## (10-10) face of GaN with no preadsorbed species, etch step *NH2 + *NH → *N + NH3(g) (NH3 forming from NH2 and a neighbouring NH; once the site has reacted with 3 HF), simulation box with 0.99 nm² in-plane area
r2SCAN+rVV10 results
remark: not checked against measurements; a better way to the gas may need less; the initial surface may have a lower form
overall Ea (max. rise from any state to a later one, incl. desorption): 4.48 eV